Crystal	System	Theory	Remark	Result
monoclinic (P21/c) HfO2 with Be on 3.12% of the cation sites and compensating vacancies on 1.56% of the O sites	clamped to the polar phase's (001) plane at -2% biaxial strain, in its own lowest orientation, one quasi-random Hf31BeO63 cell	HSE06 on r2SCAN+rVV10 geometries	not checked against measurements	computed band gap Eg (counting any defect levels) 5.4 eV
monoclinic P21/c Hf0.5Zr0.5O2 doped with 6.25% Ti on the cation sites	lattice-matched to the polar phase's (001) plane under 0% biaxial strain, own minimum-energy orientation, cation disorder from a single Hf15Zr15Ti2O64 SQS	DFT (r2SCAN)	not checked against measurements	computed band gap Eg (counting any defect levels) 3.4 eV
Hf0.5Zr0.5O2:Y (Pca2₁, 6.25% cation-site substitution, 1.56% of O sites vacant for charge balance)	lattice-matched to the polar phase's (001) plane under +1% biaxial strain, own minimum-energy orientation, cation disorder from a single Hf15Zr15Y2O63 SQS	HSE06 on r2SCAN+rVV10 geometries	not checked against measurements	computed band gap Eg (counting any defect levels) 4.9 eV
wurtzite AlN with 16.7% Sc on the cation sublattice	film orientation (0001), 0% biaxial strain, single quasi-random Al40Sc8N48 supercell, lowest unconstrained path located for switching 48 formula units	HSE06 on r2SCAN+rVV10 geometries	-	computed band gap Eg (at the transition state) 4.8 eV
polar Pca2₁ phase of ZrO2 with 6.25 cat.% Sc and 6.25 cat.% Nb	σ = 0, Zr28Sc2Nb2O64 SQS (one configuration), lowest path found for P reversal of 32 f.u., no constraint on the path	HSE06 on r2SCAN+rVV10 geometries	-	computed band gap Eg (at the transition state) 4.8 eV
SrTiO3/CaZrO3 superlattice (perovskite structure, (001) orientation)	unstressed stack of alternating 1- and 1-cation-plane slabs, Pc	DD-PBE0 on r2SCAN+rVV10 geometries	not checked against measurements	computed band gap Eg 4.6 eV
HfO2:Yb (Pca2₁, 12.5% cation-site substitution, 3.12% of O sites vacant for charge balance)	zero stress, one Hf28Yb4O62 special quasirandom structure (SQS)	HSE06 on r2SCAN+rVV10 geometries	not checked against measurements; 4f levels left out	computed band gap Eg (counting any defect levels) 5.4 eV
(Zn, Ti) co-doped layered hexagonal GaN with 12.5% Zn and 12.5% Ti on the cation sites, layers held flat	zero stress, one Ga36Zn6Ti6N48 special quasirandom structure (SQS)	r2SCAN+rVV10	the same calculation in HSE06 missed its lab check	computed band gap Eg (counting any defect levels) 1.4 eV